When neutral antisite Ga on the Al sublattice (GaAl) (site 4 of 5) in GaAl5P2As4 in P3m1 (48-atom host supercell) is calculated with r2SCANh, the calculated largest energy gap near the Fermi level is 2.148 eV and the calculated energy gap between occupied and unoccupied states is 2.148 eV.

We ran SevenNet-l3i5 (machine-learned potential) on neutral antisite Ir on the Mg sublattice (IrMg) in intermetallic MgIr2In in P4/mmm (32-atom simulation cell, with respect to the elemental phases) and found that its formation energy is 1.29 eV.

We ran r2SCAN on intermetallic CrCo4 in I4/m (remark: doubtful) and found that its magnetization M is 0.87 μB per atom.

When intermetallic Sc3AgAu2Al3 in P31c is calculated with PBEsol, the formation energy is -0.67 eV per atom.

We ran M08-HX on YIn2N3 (yttrium indium nitride) in Immm and found that its calculated Eg is 4.18 eV.

We ran r2SCAN+rVV10 on Si-site Pb (PbSi) in alpha-cristobalite silicon(IV) oxide in P4_12_12 (1/8 substitution) and found that its substitution energy E_sub is 7.75 eV.

When Ni-site Al (AlNi) (next to 1 Co and 11 Ni) in intermetallic CoNi8 in I4/mmm (1/24 substitution) is calculated with r2SCAN, the average DOS within approximately ±0.4 eV of the Fermi level is 1.036 states/eV per atom, the spin polarization near EF is -70.65 %, the net spin magnetization integrated over the cell is 21.18 Bohr magnetons and the largest local spin magnetic moment μ_spin is 2.057 Bohr magnetons.

When the (11-20) surface of V3CrAl2C2 (vanadium chromium aluminum carbide) in P3m1 (5.7-Å-thick slab) is calculated with r2SCAN (remark: doubtful), the work function is 4.05 eV.

When the (001) surface of SnGe3 in Cmcm (8.3 Å film, hydrogen-capped) is calculated with r2SCAN, the conduction band minimum below the vacuum level is 3.49 eV.

When the (0001) surface of rhombohedral nickel subselenide (4.7-Å-thick slab) is calculated with MACE-MPA-0 (machine-learned potential), the surface energy is 1.01 J/m2.

We ran HSE06@PBE on a 2D form of B2NAs in C2 (2-layer-thick film) and found that its calculated smallest direct gap is 2.454 eV.

We ran optB88-vdW on intermetallic Ti4Ag3 in I4/mmm and found that its average DOS within approximately ±0.4 eV of the Fermi level is 0.723 states/eV per atom.

We ran r2SCAN on Mn-site Cd (CdMn) (4-fold site) in CuMn5S8 (copper manganese sulfide) in I-4m2 (1/10 substitution) and found that its average DOS within approximately ±0.4 eV of the Fermi level is 0.397 states/eV per atom, its spin polarization near EF is 96.25 %, its net spin magnetization integrated over the cell is 25 Bohr magnetons and its largest local spin magnetic moment μ_spin is 4.061 Bohr magnetons.

We ran PBEsol on the (100) surface of RuFeIr3 in C2/m (9.7 Å film) and found that its work function is 5.11 eV.

We ran LDA on Ga-site Mg (MgGa) (site 3 of 5) in In2Ga5P3Sb4 in P1 (1/15 substitution) and found that its calculated energy gap between occupied and unoccupied states is 0.000 eV.

We ran r2SCAN on the (11-20) surface of MgScPd4Sn2 in R-3m (6.8 Å film) and found that its surface energy is 1.09 J/m2.